Simulation summary

| compound | space group | system | theory | minimum C-Ir distance [angstrom] |
|---|---|---|---|---|
| Ir | Fm-3m | Ti-C pair (Ti on Ir's site and interstitial C), 108-site supercell, 4.31 Å apart, sharing 1 host neighbour, C beside 6 Ir | r2SCAN meta-GGA | 2.03 |